Computed values

DFT (r2SCAN) run on NaLi4Ag3F12 (No. 204) finished: local magnetic moment on Ag = 0.37 μB, local magnetic moment on F = 0.07 μB
DFT (r2SCAN) run on Gd2Ni2Cu (No. 71) finished: local magnetic moment on Gd = 7.14 μB, local magnetic moment on Ni = -0.11 μB
r²SCAN+U+rVV10 run on CuRe2(NH3)4O8 (No. 2) finished: local magnetic moment on Cu = 0.67 μB
DFT (r2SCAN) run on Ni2PtAl (I-4m2) finished: local magnetic moment on Pt = 0.11 μB